Simulation summary

Task: estimate the DFT (r2SCAN) result for Fe5Si in P-62m (+1% biaxial strain in the (0001) plane).
Answer: net magnetization 2.18 μB/atom

Task: estimate the DFT (r2SCAN) result for Ni2IrV2Si4 in #156.
Answer: net magnetization 0.21 μB/atom

Task: estimate the r2SCAN+rVV10 result for HfMnCu2S4 in #121 (+2% biaxial strain in the (010) plane, other dimensions held).
Answer: net magnetization 0.00 μB/atom

Q: What does MS-B86bl give for Ni2AgAsO6 in #146 (spins alternating (10-11) planes)?
A: The net magnetization is 0.20 μB/atom.

Q: What does DFT (r2SCAN) give for Pt4VS3Se7 in #156?
A: The net magnetization is 0.08 μB/atom.

Task: estimate the AM05 result for Ag3FeF7 in #65.
Answer: net magnetization 0.37 μB/atom

Q: What does hybrid DFT (HSE06) give for C15 Al2U (+2% uniaxial strain along [001])?
A: The net magnetization is 1.08 μB/atom.

Q: What does DFT-PBEsol give for CoCuCsS2 in #119?
A: The net magnetization is 0.53 μB/atom.

Task: estimate the HISS result for FeMn3B3C in #6 (+1.6% biaxial strain in the (001) plane).
Answer: net magnetization 1.39 μB/atom

Task: estimate the DFT-PBEsol result for V2ZrTe4 in #12 (remark: not the ground state).
Answer: net magnetization 0.56 μB/atom

Q: What does SCAN give for Al6Cr6Mn in #71 (remark: doubtful)?
A: The net magnetization is 0.30 μB/atom.

Q: What does MVS give for Mn2BaGe2 in #139?
A: The net magnetization is 1.38 μB/atom.

Task: estimate the hybrid DFT (HSE06) result for Cr2TiS6 in #12.
Answer: net magnetization 0.50 μB/atom

Q: What does DFT-PBEsol give for Mn3Ge in #221 (spins up-up-down)?
A: The net magnetization is 0.34 μB/atom.
When Mn3Ge (D0_22, I4/mmm) is measured, the saturation moment per atom is 0.23 μB (298 K, composition Mn3.4Ge).

Q: What does DFT (r2SCAN) give for FePt2Ni in P4/mmm (+1.5% biaxial strain in the (001) plane)?
A: The net magnetization is 1.30 μB/atom.

Task: estimate the hybrid DFT (HSE06) result for CuNiCo2 in #11 (+3% uniaxial strain along [100], other dimensions held) (remark: doubtful: the run may have ended in a false, metastable or unconverged electronic or spin state).
Answer: net magnetization 1.18 μB/atom

Task: estimate the hybrid DFT (HSE06) result for Fe2MgBa3O9 in #164.
Answer: net magnetization 0.00 μB/atom

Task: estimate the HISS result for PbCu2Dy in #225.
Answer: net magnetization 1.21 μB/atom

Q: What does DFT-PBEsol give for HgZnPd12Fe2 in #139 (spins ferromagnetic)?
A: The net magnetization is 0.52 μB/atom.

Q: What does hybrid DFT (HSE06) give for VBaNaF6 in #149 (+0.5% biaxial strain in the (0001) plane)?
A: The net magnetization is 0.22 μB/atom.

Task: estimate the DFT-PBEsol result for Sn5AuMn4 in #123.
Answer: net magnetization 1.07 μB/atom

Q: What does PBEsol+SOC give for NiFeAs in #189?
A: The net magnetization is 0.46 μB/atom.

Task: estimate the DFT-PBEsol result for Ba2CoAu in R3m.
Answer: net magnetization 0.14 μB/atom

Q: What does hybrid DFT (HSE06) give for FeRu5Sn6 in C2/m?
A: The net magnetization is 0.52 μB/atom.

Task: estimate the hybrid DFT (HSE06) result for Ni10Pd4CoFe in #12.
Answer: net magnetization 0.91 μB/atom

Q: What does HSE12s give for CdMnTi2C in #139 (on the lattice of Sc2MnCdC)?
A: The net magnetization is 0.49 μB/atom.

Task: estimate the DFT-PBEsol result for SnFe5 in #164.
Answer: net magnetization 1.86 μB/atom

Task: estimate the DFT (r2SCAN) result for Co7AgNi2 in P3m1.
Answer: net magnetization 1.43 μB/atom

Task: estimate the WC result for MnCuO2 in #2.
Answer: net magnetization 0.00 μB/atom

Q: What does HISS give for Ni2Pd2CoMn in #10 (+0.75% uniaxial strain along [010]) (remark: doubtful: the cell isn't fully relaxed)?
A: The net magnetization is 1.46 μB/atom.

Task: estimate the PBEsol+SOC result for HfFePd6 in P4/mmm.
Answer: net magnetization 0.55 μB/atom

Task: estimate the rev-vdW-DF2 result for InPt2U in #139.
Answer: net magnetization 0.00 μB/atom